Simulation summary

- rhombohedral scandium sesquioxide [R-3c], at p = 4 GPa: PBEsol (remark: doubtful) hole conductivity effective mass (directional harmonic mean) 1.318 m0
- tetragonal O6 Pb1 Sn2 Sr1 [I-42m]: r²SCAN hole conductivity effective mass (directional harmonic mean) 1.417 m0
- tetragonal ordered PbSe<sub>0.75</sub>Te<sub>0.25</sub> [P4mm]: LDA (remark: doubtful: the gap is so narrow that the bands may be inverted) hole conductivity effective mass (directional harmonic mean) 0.427 m0
- tetragonal ordered BaZr<sub>0.5</sub>Ti<sub>0.5</sub>O<sub>3</sub> [P4/mmm], at p = 2 GPa: PW91 (remark: doubtful) hole conductivity effective mass (directional harmonic mean) 1.212 m0
- rock-salt zinc monoxide: GLLB-SC (remark: doubtful) hole conductivity effective mass (directional harmonic mean) 0.975 m0; vs measured: ZnO (wurtzite, P63mc): hole mass = 0.59 m_e
- orthorhombic Rb2 Se3 [Cmc2<sub>1</sub>], -2.25% strain along [010], no Poisson relaxation: RPBE hole conductivity effective mass (directional harmonic mean) 1.296 m0
- CuNbO3 [Cc]: r²SCAN (remark: doubtful) hole conductivity effective mass (directional harmonic mean) 3.315 m0
- rhombohedral ordered In<sub>0.5</sub>Al<sub>1.5</sub>O<sub>3</sub> [R3]: LDA hole conductivity effective mass (directional harmonic mean) 1.969 m0